HSE06 hybrid DFT run on ZnCdHg4S2Se4 in Cm finished: calculated direct band gap = 0.665 eV